Calculations on WMoS2Te2 (P-6m2) with r2SCAN+rVV10 yield a volume of 21.5 A^3/atom.
Calculations on Mg4TeO7 (F-43m) with PET-OMat-S (machine-learned potential) yield a volume of 13.6 A^3/atom.
With PET-OMat-S+D3(BJ) (machine-learned potential), we obtain for ordered WS₁.₅Se₀.₅ (P3m1) (4.5 GPa) a volume of 17.0 A^3/atom.
Calculations on ordered AlAs₀.₅Sb₀.₅ (P-4m2) with DFT (PBEsol) yield a volume of 26.0 A^3/atom.
With optB88-vdW, we obtain for Ge₂Ga₂Te₅ (P-3m1) a volume of 28.3 A^3/atom.
Calculations on Al₂CS (P3m1) (under biaxial strain of -1.6% in the (11-20) plane) with PBEsol+D3 yield a volume of 14.9 A^3/atom.
Calculations on Ta₅V₂C₆Si (R3m) (under biaxial strain of +2% in the (0001) plane) with DFT (r2SCAN) yield a volume of 11.7 A^3/atom.
Calculations on ordered PdGe₀.₅Si₀.₅ (Pmn2₁) (under biaxial strain of -0.75% in the (001) plane) with DFT (PBE) yield a volume of 15.9 A^3/atom.